## TiTaRu₆ [#123], neutral ruthenium on the tantalum site, 32-atom cell
r²SCAN results
average displacement of first-nearest-neighbor atoms away from the defect site: -0.055 Å
maximum host-atom displacement: 0.061 Å

## Sr₃Ca₅ [#166], neutral vacant calcium site (site 1 of 3), 32-atom cell
HSE results
electronic DOS in a window of about ±0.4 eV centered on the Fermi energy: 0.949 states/eV per atom

## Ta₃Al [#63], (001) facet, 7.0 Å film
optB88-vdW results
vacuum work function: 5.00 eV

## HfTi3VN5 [R3m], Mn substituting for V, 1 in 4
PET-OMat-S (machine-learned potential) results
energy of substitution: 1.51 eV

## RbUO₃ [#221], thallium at the rubidium position, 1 in 7
r²SCANh results
remark: doubtful
calculated maximum bandgap in the neighbourhood of the Fermi energy: 2.586 eV

## wolframite-type gallium tantalate, palladium at the tantalum position, 1 in 4
HSE results
remark: doubtful: it includes the strain energy of another functional's geometry
energy of substitution: 11.44 eV

## In₆Ga₄As₃P₃Sb₄ [#21]
GGA-PBEsol results
remark: doubtful: it relaxed to a cell whose proportions differ from the given one's by over 8%
atomic volume: 27.5 Å3/atom

## H2VO3 [C2/c]
HSE06+D3(BJ) results
remark: doubtful
calculated maximum bandgap in the neighbourhood of the Fermi energy: 3.135 eV

## MgBeCd₂Te₄ [#8], (010) facet, 4.4 Å film
MS1 results
remark: doubtful: it includes the strain energy of another functional's geometry
surface energy σ: 0.20 J/m^2

## ZnBi₂MnO₆ [#146], neutral hydrogen interstitial, 30-atom cell
r²SCAN results
cell spin magnetic moment: 10 μB
maximum spin magnetic moment on a single atom: 3.356 μB

## Sc₃Ru₂Al [#123]
HISS results
calculated energy gap: 0.00 eV

## TaNb₂VN₄ [#187], neutral tantalum on the vanadium site, 32-atom cell
r²SCAN results
average displacement of first-nearest-neighbor atoms away from the defect site: 0.030 Å
maximum host-atom displacement: 0.046 Å

## BaCaSb [#129], (001) facet, 17.6 Å film
r²SCAN+SOC results
vacuum work function: 2.20 eV

## InAl2As3 [P3m1], neutral As vacancy (site 3 of 6), 36-atom cell
RS-DDH results
calculated maximum bandgap in the neighbourhood of the Fermi energy: 0.212 eV
calculated electronic gap between occupied and empty levels: 0.000 eV
maximum spin magnetic moment on a single atom: 0.081 μB

## Pt8Ge [I4/mmm], (100) surface, 16.5 Å film
r²SCAN results
surface energy σ: 1.56 J/m^2

## Ti₃InN [#221]
PBEsol+DMFT results
maximum long-time d-shell magnetic moment in the paramagnetic phase: 0.267 μB
largest unscreened (instantaneous) d-shell local moment: 1.624 μB

## TiMoSe₄, two-dimensional crystal
GFN1-xTB (tight binding) results
electronic DOS in a window of about ±0.4 eV centered on the Fermi energy: 0.813 states/eV per atom

## Zr₂Pt₂Te₂SSe₅ [#6]
rev-vdW-DF2 results
atomic volume: 24.0 Å3/atom

## ZrSn₂S₂Se₄ [#12], two-dimensional crystal, 2 layers
r²SCAN+rVV10 results
CBM depth below vacuum: 5.64 eV

## Sc₅FeZn₄ [#123]
SevenNet-l3i5 (machine-learned potential) results
E_f: -0.34 eV per atom

## Mo2STe3 [P-6m2], neutral Mo vacancy (site 2 of 3), 36-atom cell
rVV10 results
remark: doubtful
cell spin magnetic moment: 0.316 μB
maximum spin magnetic moment on a single atom: 0.031 μB

## SnGe₂SeTe₂ [#8]
LDA results
remark: doubtful: the gap is so narrow that the bands may be inverted
hole conductivity effective mass (directional harmonic mean): 0.160 m0

## Co₂Ni₂InSb [#187]
GGA-PBEsol results
remark: not the ground state
E_f: 0.03 eV per atom

## Nb₄V₂C₃, film with its surfaces parallel to the (101̄0) planes, about 9 Å thick ({11-20} on the underlying hexagonal axes), with Hf for the outermost Nb
GGA-PBEsol results
calculated energy gap: 0.00 eV